Calculated properties

r2SCAN run on vanadium aluminum carbide V2AlC (space group #194), Zn_i diffusion finished: Zn magnetic moment in the lowest-energy configuration = 0 μ_B, relaxation volume Ω_rel of the lowest-energy state = 13.4 Å3, closest Zn-Al contact in the lowest-energy structure = 2.19 Å, closest Zn-V contact in the lowest-energy structure = 2.69 Å